Simulation summary

With r2SCAN+rVV10, we obtain for the etch step (*O)3SiF + PF3(g) → (*O)2SiF2 + *OPF2 (PF3 breaking the Si-O back bond) on OH-functionalized amorphous SiO2 at 4.1 OH/nm² (Si site, starting coordination 1 F (1.58 Å) + 3 O (1.60, 1.61, 1.63 Å), rupture of the 1.63 Å bond, lateral cell area 1.45 nm²) (remark: one patch of a glass that a learned potential made; one site of one small amorphous model; the reference surface relaxed to a lower form; the surface is metastable, as it has a lower form) a change in the cell's outward dipole (with the products adsorbed, from the surface before the step) of -0.16 e Å.
With LAK on r2SCAN geometries, we obtain for an In atom (neighbours O at 2.02, 2.04, 2.16, 2.21 and 2.41 Å; nearest metal Ga at 3.11 Å; 4.9 Å from the defect) at an O vacancy (charge +1; the missing O was bonded to 1 In and 3 Zn; nearest metals In at 2.1 Å, Zn at 2.1 Å, Zn at 2.4 Å, Zn at 3.0 Å and Zn at 3.1 Å) in amorphous InGaZnO4 of low density (4.75 g/cm³) (remark: a learned potential made the glass; it may ionize in a larger cell; this form is never the stable one in HSE06) a net s spin on the atom (in its PAW sphere) of 0.004 electrons, a net p spin on the atom (in its PAW sphere) of 0.003 electrons and a net d spin on the atom (in its PAW sphere) of 0.001 electrons.